According to LDA, CoCu3Pt4 in P4/mmm has a calculated band gap of 0.00 eV. At the BEEF-vdW level, Ag7Si2 in P-3m1, no. 164 shows a density of states within about 0.2 eV of the Fermi level of 0.279 states/eV per atom.